At the PBE0-D3(BJ)/SMD//B3LYP-D4 level, the reaction of F⁻ with the Si(SiH₃)₃–Cl cluster model of halogen-etched Si that breaks the Si–Cl bond in water (extra explicit waters: 2, etchant: 1 M, mechanism: associative) (remark: this method missed its lab check; no saddle was found, so a constrained structure stands in for it) shows a ΔG of TS2 vs. separated reactants (Si–Cl cleavage, 25 °C) of -25.3 kJ mol⁻¹. According to DFT-r2SCAN, V_O + H near the interface of a-La₂O₃ on a-HfO₂ (d_int = 0.5 Å (in a-HfO₂, from interface #1)) (remark: one site in one model; a lower structure may be missing; the passivant doesn't stay bonded at the defect; includes a wider rearrangement of the stack; not checked against measurements) has an energy released on binding a free H atom, with the defect in charge state +2 both before and after of 1.30 eV, a H binding energy with EF at the valence band edge of a-La₂O₃ (free-atom reference, positive = bound) of 4.59 eV and an energy gain on capture of a free H atom (positive if bound), Fermi level at the centre of the a-La₂O₃ gap of 2.73 eV. According to DFT-r2SCAN, a N-on-O substitution complexed with the H interstitial (N(O)–Hᵢ) in cubic yttrium oxide (charge 0, C1 symmetry, local vibrational mode: the 2nd highest of 3, a bend or wag of H across its bond to N) has a mode kinetic energy fraction on the defect H of 0.96, a mode kinetic energy fraction on the defect N of 0.02 and an angle between ⟨111⟩ and the displacement of the defect H atom of 25 degrees. At the r2SCAN ΔSCF on r2SCAN+rVV10 geometries level, a surface O atom (bonded to H and Si, and to Ta of the adsorbate; 3.4 Å below the adsorbate-free surface's top heavy atom) beside intact adsorbed TaF5 on low-cristobalite SiO₂ (101) facet carrying trimethylsilyloxy groups at 2.4/nm² and OH at 2.4/nm² (areal coverage of 0.61 per square nanometer) (remark: its lab check passed, but had no case like this; one of several forms of this termination) shows an EB(O 1s) (adsorbate-free surface E_vac = 0, calibrated to one experimental line) of 539.29 eV, an oxygen 1s core-electron binding energy shift (ΔCEBE) from the same level in the substrate of 2.02 eV, an O 1s XPS shift due to initial-state effects, measured from the substrate's own peak of 1.80 eV and a relaxation contribution to the O 1s chemical shift with respect to the substrate peak of 0.22 eV. According to CCSD(T)//ωB97X-D3(BJ), the gas-phase oxidative addition Ir(MeCp) + HBr → IrH(MeCp)Br (remark: the same calculation in ωB97M-V missed its lab check on transition metals' reaction enthalpies; strong spin-orbit coupling is left out) has a ΔrH(298 K) of -383.6 kJ mol⁻¹. At the rev-vdW-DF2 level, SiI₃ adsorbed on Ni-terminated δ-Ni₂Si(100) (axes b < a < c) precovered with 13.4 Si per nm² (surface cell area 1.05 nm²) (remark: this method missed its lab check on clean surfaces; the surface itself rearranges) shows a formation energy (gas-phase references: HI, SiH₄, H₂) of -3.56 eV. At the HSE06 on r2SCAN geometries level, an O atom (bonded to 3 In; 2.72 Å from the defect) at an O vacancy holding two H (charge 0; as two H on metals; the missing O was bonded to 4 In; nearest metals In at 2.1 Å, In at 2.2 Å, In at 2.3 Å, In at 2.4 Å and Ga at 3.2 Å) in amorphous phase of In-Ga-Zn-O with 4:1:1 cation stoichiometry (remark: such values missed their lab check; a learned potential made the glass) shows a ¹⁷O quadrupolar coupling constant C_Q of 5.95 MHz. At the LAK with a full core hole on r2SCAN geometries level, an O atom (neighbours Ga at 1.83 Å (which has 4 O), In at 2.10 Å (5 O), In at 2.16 Å (5 O)) in amorphous phase of In-Ga-Zn-O with 1:2:1 cation stoichiometry (pristine, quenched model 7, 1 eV broadening, energies calibrated against the measured ZnO peak) (remark: not checked against measurements; a learned potential made the glass) shows a peak absorption cross section at the oxygen K edge (1st peak out of 3) of 1.13 Mb, a X-ray absorption cross-section σ at the 2nd of 3 O K-edge peaks of 0.81 Mb and a maximum cross-section of the 3rd of 3 peaks in the O K-edge absorption spectrum of 0.46 Mb. According to HISS + transition-state theory with r2SCAN prefactors, interstitial H in a non-crystalline In-Hf-Zn mixed oxide (In:Hf:Zn = 3:1:2 by moles of metal) (number of atoms: 145, sample index: 5) (remark: a learned potential made the glass; the activation energy is too high, to judge by measurements on In-Ga-Zn oxides) has a log10 of the defect diffusion coefficient in cm²/s at 100 °C, with the Fermi level at the CBM and trapping at charge -1 of -21.1, a log10 of the defect diffusion coefficient in cm²/s at 200 °C, with the Fermi level at the CBM and trapping at charge -1 of -16.9, a log10 of the defect diffusion coefficient in cm²/s at 300 °C, with the Fermi level at the CBM and trapping at charge -1 of -14.1 and a log10 of the defect diffusion coefficient in cm²/s at 400 °C, with the Fermi level at the CBM and trapping at charge -1 of -12.1. At the HSE06 on r2SCAN+rVV10 geometries level, polar orthorhombic (Pca21) HfO2 with Ti on 12.5% of the cation sites (clamped to the polar phase's (111) plane at 0% biaxial strain, in its own lowest orientation, one quasi-random Hf28Ti4O64 cell) (remark: not checked against measurements) shows a calculated band gap Eg (counting any defect levels) of 4.59 eV. According to DD-RSH-CAM, Re on Zn's site in Zn2SnO4 [P4122] (on the 4a site with 6 O neighbours at a mean 2.13 Å) (remark: a further charge may be stable) has a lowest charge state that is stable of 0.00 e. At the r2SCAN on r2SCAN+rVV10 geometries level, an Al atom (in C3H8AlO2; bonded to 2 O, and to 2 O of the surface) of the adsorbed product of the step O-AlMe(OiPr)* + H2O → O-Al(OH)(OiPr)* + CH4 (earlier: AlMe2(OiPr) monomer binds at O-H and loses Me as CH4) on am-Ta₂O₅ with a surface OH concentration of 4.7 per nm² (areal coverage of 0.79 per square nanometer) (remark: one small patch, and a learned potential made the glass; the surface is metastable, as it has a lower form; the product may have lower forms) shows a ground-state q_Bader(Al) of 2.48 e, a Bader charge on Al in the core-hole state, including the charge of the hole of 2.94 e and a gain in QTAIM electron population of the adsorbate due to the core hole (exaggerates the charge transfer) of 0.27.